{"formula": "clean Ru(0001) surface versus an a-SiO2 surface with 4.1 OH groups per nm²", "case": "initial uptake of tricarbonyl(trimethylenemethane)ruthenium with no inhibitor, precursor pressure of 10 Pa", "xc": "transition-state theory on optB88-vdW//r2SCAN+rVV10 (no better than guessing on published processes)", "remark": "r2SCAN+rVV10 missed its lab check on sticking probabilities; first steps on ideal surfaces, not a film's selectivity; one patch of a glass that a learned potential made; the limits are for a further step that takes 1 s or no time; the reference surface relaxed to a lower form; the slab has a lower form; this approach missed its lab check on selectivity; uptake on Ru(0001) may be too high", "minimum log10 ratio of the uptake rate on Ru(0001) to that on SiO2 at 250 °C": 4.7, "minimum log10 ratio of the uptake rate on Ru(0001) to that on SiO2 at 350 °C": 4.8, "upper limit of the log10 uptake-rate ratio Ru(0001)/SiO2 at 250 °C": 6.9, "upper limit of the log10 uptake-rate ratio Ru(0001)/SiO2 at 350 °C": 8.7}